Compound, Symmetry, System, Method, Result
InGaPAs, R3m, -, PET-MAD-S 1.6 (machine-learned potential), lowest zone-center optical phonon frequency (negative if imaginary) 60.20 1/cm
W3MoTe8, Pm, +2% biaxial strain in the (001) plane, PBE+D3(BJ), volume per atom 25.0 Å³/atom